Calculated properties

Formula; Symmetry; System; Theory; Calculated smallest direct gap [eV]
Mg2STe; P3m1; (11-20) in-plane biaxial strain of +1.2%; WC; 1.256